| compound | case | method | remark | result |
|---|---|---|---|---|
| clean Ru(0001) surface | C atom (in C3H9Si; bonded to 3 H and Si) of reacted SiHMe3 (split into C3H9Si (on Ru) and H (on Ru)), surface concentration Γ = 0.99 nm⁻² | r2SCAN+rVV10 | other products may be lower | min. C-H bond distance 1.09 angstrom; longest C–H bond length 1.10 angstrom; C–Si bond length 1.89 angstrom; height z (z = 0 at the top heavy atom of the adsorbate-free surface) 3.5 angstrom |
| α-cristobalite SiO2(101) with 2.4 OSiMe3 and 2.4 OH per nm² | C atom (in C4H8O; bonded to 2 H and 2 C; one of 2 alike) of reacted butanal (turned into C5H11O (with CH3 from the slab, on Si)), coverage 0.61 per nm² | r2SCAN+rVV10 | one of several forms of this termination; other products may be lower | min. C-H bond distance 1.09 angstrom; longest C–H bond length 1.10 angstrom; C–C bond length 1.52 angstrom; height z (z = 0 at the top heavy atom of the adsorbate-free surface) 2.3 angstrom |
| bare (110) face of RuAl | C atom (in C2H6Al; bonded to 3 H and Al, and to Ru of the surface) of reacted AlMe2Cl (split into C2H6Al (on Ru) and Cl (on Al and Ru)), surface concentration Γ = 1.00 nm⁻² | r2SCAN+rVV10 | other products may be lower | min. C-H bond distance 1.09 angstrom; longest C–H bond length 1.10 angstrom; C–Al bond length 2.16 angstrom; d(C–Ru_surf) 2.32 angstrom; height z (z = 0 at the top heavy atom of the adsorbate-free surface) 2.4 angstrom |
| gaseous tetrakis(dimethylamino)germane (Ge(NMe2)4) | C atom (bonded to 3 H and N; one of 8 alike), one molecule in free space | r2SCAN+rVV10 | - | min. C-H bond distance 1.09 angstrom; longest C–H bond length 1.10 angstrom; C–N bond length 1.45 angstrom |